LaRuPd$_2$Al$_4$ (R$\bar{3}$m, #166) was studied in r²SCAN, where its unscreened free-carrier plasma energy ħω_p equals 4.03 eV, its minimum unscreened ħω_p over polarizations equals 2.37 eV, its lowest-energy plasmon equals 15.45 eV, its opaque-surface solar absorptance α$_{sol}$ equals 46 %, its visible light transmittance of a 10 nm film equals 29 % and its hyperbolic spectral bandwidth Δ(ħω) equals 0.00 eV.